Computed values

With DFT-PBEsol, we obtain for Mo2CoB2 in Immm a density of states within about 0.2 eV of the Fermi level of 0.528 states/eV per atom.